Calculated properties

Q: What does DFT-r2SCAN give for Ca6O5F [No. 12]?
A: The E_form is -3.10 eV atom⁻¹.

Q: What does DFT (LDA) give for HfSrBaSe4 [No. 6] (remark: doubtful: it includes the strain energy of another functional's geometry)?
A: The E_form is -1.64 eV atom⁻¹.

Task: estimate the DFT-r2SCAN result for SnIn2SrO6 [No. 148].
Answer: E_form -2.10 eV atom⁻¹

Task: estimate the DFT-r2SCAN result for Ga2Ca2Sr [No. 139].
Answer: E_form -0.34 eV atom⁻¹

Task: estimate the DFT-HSE06 result for ZrHf7Si2C4 [No. 8].
Answer: E_form -0.90 eV atom⁻¹

Q: What does DFT-HSE06 give for SrCaMg6 [P4/mmm] (remark: doubtful: it includes the strain energy of another functional's geometry)?
A: The E_form is -0.03 eV atom⁻¹.

Task: estimate the DFT-r2SCAN result for GaIn4AsSb4 [No. 44].
Answer: E_form -0.25 eV atom⁻¹

Task: estimate the BEEF-vdW result for AlScGe [No. 129] (remark: doubtful: it includes the strain energy of another functional's geometry).
Answer: E_form -0.48 eV atom⁻¹

Task: estimate the DFT (LDA) result for NiY5Se4 [No. 87] (remark: doubtful: it includes the strain energy of another functional's geometry).
Answer: E_form -1.58 eV atom⁻¹

Q: What does MACE-MPA-0 (machine-learned potential) give for ZnCuNiRh [No. 216]?
A: The E_form is -0.12 eV atom⁻¹.

Task: estimate the LAK result for ordered PbSe0.375Te0.625 [No. 10].
Answer: E_form -0.56 eV atom⁻¹

Task: estimate the DFT-PBEsol result for La2Pd2ZnSn [Pmc21].
Answer: E_form -0.79 eV atom⁻¹

Q: What does LAK give for AlHf6As2 [No. 189] (remark: doubtful: it includes the strain energy of another functional's geometry)?
A: The E_form is -0.61 eV atom⁻¹.

Task: estimate the MS0 result for InZnAsTe [No. 160] (remark: doubtful: it includes the strain energy of another functional's geometry).
Answer: E_form -0.35 eV atom⁻¹

Q: What does DFT-r2SCAN give for Y2ScTi3Pt3 [Amm2]?
A: The E_form is -0.91 eV atom⁻¹.

Q: What does PET-OMat-S (machine-learned potential) give for ordered VSe0.75S0.25 [No. 6]?
A: The E_form is -0.62 eV atom⁻¹.